Formula  Space group  System  Functional  Remark  Result
trigonal PbGeCSi  P3m1  -1.2% biaxial strain in the (0001) plane  DFT (PBEsol)  -  out-of-plane strain normal to (0001) 0.520 %
tetragonal lead zirconate titanate 50/50  P4mm  -  PBEsol+U  -  effective mass of electrons 1.04 m₀
CsCl-type RuSc  -  +1.5% uniaxial strain along [110]  DFT (PBEsol)  without LO-TO splitting  highest Γ-point phonon frequency 224 1/cm
tetragonal Al4Ni3Rh  P4/mmm  -  optB88-vdW  -  formation energy per atom -0.76 eV per atom